DFT results

tetragonal N4Na6W [P4_2/nmc, no. 137] / r2SCAN meta-GGA / particle elongation (Gibbs–Wulff construction): 1 / particle flatness (Wulff model): 1.25 / percentage area of the main crystallographic form in the equilibrium habit: 66 % / weighted surface energy γ̄ (Wulff shape): 0.75 J/m2 / ΔEf (5 nm particle): -0.356 eV atom⁻¹ / sphericity of the Wulff shape: 0.918
orthorhombic MgO5Te2 [Pbcn, no. 60] / r²SCAN+rVV10 (remark: with most of the surface rearranged) / particle elongation (Gibbs–Wulff construction): 1.08 / particle flatness (Wulff model): 1.39 / percentage area of the main crystallographic form in the equilibrium habit: 57 % / weighted surface energy γ̄ (Wulff shape): 0.63 J/m2 / ΔEf (5 nm particle): -1.580 eV atom⁻¹ / sphericity of the Wulff shape: 0.911